Simulation summary

Hf1 Si1 W1 (Pnma), neutral vacant silicon site, 24-atom supercell / HSE06 / near-Fermi-level density of states (DOS, window half-width ≈ 0.4 eV): 0.326 states/eV per atom
Bi3 Sr2 (C2/m), silver-on-bismuth substitution (9-fold site), 1 in every 15 substituted / PBEsol / near-Fermi-level density of states (DOS, window half-width ≈ 0.4 eV): 0.302 states/eV per atom
Ga2 Pd1 Rh1 Ti2 (P-6m2), neutral rhodium on the gallium site (next to 3 Pd, 2 Rh and 6 Ti), 36-atom supercell / r²SCAN / near-Fermi-level density of states (DOS, window half-width ≈ 0.4 eV): 0.591 states/eV per atom
Hf2Ge (I4/mcm), Sc substituting for Hf, 1 in 16 / r²SCAN / near-Fermi-level density of states (DOS, window half-width ≈ 0.4 eV): 0.450 states/eV per atom
rock-salt NbC (Fm-3m), W substituting for Nb, 1 in 16 / HSE06 / near-Fermi-level density of states (DOS, window half-width ≈ 0.4 eV): 0.287 states/eV per atom
MgPt12Ga3 (P4/mmm) / r2SCAN+SOC / near-Fermi-level density of states (DOS, window half-width ≈ 0.4 eV): 0.607 states/eV per atom
Pt1 Sb1 Se1 (Pmn21) / r²SCAN (remark: doubtful: the average over energy may be far from the value at the Fermi level itself, and can even change the other way) / near-Fermi-level density of states (DOS, window half-width ≈ 0.4 eV): 0.432 states/eV per atom
Sc2VRh5B2 (P4/mbm), Mo substituting for V, 1 in 4 / r2SCAN+rVV10 / near-Fermi-level density of states (DOS, window half-width ≈ 0.4 eV): 0.417 states/eV per atom / spin polarisation near the Fermi level: 28.13 % / cell spin magnetic moment: 5.768 μ_B / largest local spin magnetic moment μ_spin: 1.646 μ_B
Al4 Sc1 Ti2 (I4/mmm), neutral hydrogen interstitial defect, 28-atom supercell / r²SCAN / near-Fermi-level density of states (DOS, window half-width ≈ 0.4 eV): 0.752 states/eV per atom
Ge1 Ir2 Mg4 Si1 (P-6m2), arsenic-on-germanium substitution, 1 in every 4 substituted / r²SCAN / near-Fermi-level density of states (DOS, window half-width ≈ 0.4 eV): 0.204 states/eV per atom
Pd1 Ta1 (P4/nmm), antimony-on-tantalum substitution, 1 in every 16 substituted / r²SCAN / near-Fermi-level density of states (DOS, window half-width ≈ 0.4 eV): 0.495 states/eV per atom
AuCu3-type UPb3 (Pm-3m), neutral vacant uranium site, 32-atom supercell / HSE06 (remark: not the ground state) / near-Fermi-level density of states (DOS, window half-width ≈ 0.4 eV): 0.567 states/eV per atom / spin polarisation near the Fermi level: 15.08 % / cell spin magnetic moment: 18.98 μ_B / largest local spin magnetic moment μ_spin: 2.732 μ_B